Crystal, Case, Functional, Remark, Result
surface reaction ZnCl(ads) + H(ads) → Zn(ads) + HCl(ads) on Ni(111), -, harmonic transition-state theory on optB88-vdW//rev-vdW-DF2, the same calculation in rev-vdW-DF2 missed its lab check on barriers; no saddle was found on the path, "log10 of the site-normalized forward rate constant in s⁻¹ at unit coverages, 200 °C -1.9; log10 of the site-normalized forward rate constant in s⁻¹ at unit coverages, 300 °C 1.2; log10 of the site-normalized forward rate constant in s⁻¹ at unit coverages, 400 °C 3.3; lg(k_rev/s⁻¹) at 300 °C, site-normalised, unit coverages 12.3"
"amorphous multicomponent oxide with In, Ga and Zn cations in a mole ratio of 2:1:1", "Ga atom (bonded to 4 O; 3.89 Å from the defect) at an O vacancy holding one H (charge -1; as H on metal; the missing O was bonded to 1 In, 1 Ga and 1 Zn; nearest metals In at 2.2 Å, In at 2.6 Å, Ga at 3.3 Å, Zn at 3.6 Å and Ga at 3.8 Å)", r²SCAN, "not checked against measurements; a learned potential made the glass; it may ionize in a larger cell; metals trap two of the electrons, and in HSE06 such forms are almost never as stable as charge +1; includes a lasting rearrangement of the glass; without the cell's charged background, about 0.2 eV higher per unit of positive charge; with the core hole its sign may differ", "Ga 1s binding energy shift in the initial-state approximation, relative to the Ga mean in the pristine film 0.33 eV; initial-state contribution to the Ga 1s binding energy shift, referenced to the same atom with no defect present 0.08 eV"
vanadium–iodine neutral-atom pair in isolation, in the lowest electronic state located, scalar-relativistic r²SCAN, -, HOMO eigenvalue at an interatomic distance of 0.7 Å -3.27 eV; HOMO eigenvalue at an interatomic distance of 0.8 Å -4.38 eV; HOMO eigenvalue at an interatomic distance of 0.9 Å -4.96 eV; HOMO eigenvalue at an interatomic distance of 1 Å -4.51 eV; HOMO eigenvalue at an interatomic distance of 1.1 Å -4.38 eV; HOMO eigenvalue at an interatomic distance of 1.2 Å -4.23 eV
Ru(Me-amd)2(CO)2 adsorbed on Ru(0001) precovered with 10.1 H per nm², "1.59 nm² cell, Me-amd: N,N'-dimethylacetamidinate", optB88-vdW//rev-vdW-DF2, the same calculation in rev-vdW-DF2 missed its lab check on clean surfaces; the search may have missed a lower arrangement of the layer, ΔE_ads (negative for stable adsorption) -2.88 eV; adsorption energy penalty vs. the clean surface (positive = weaker binding) 0.62 eV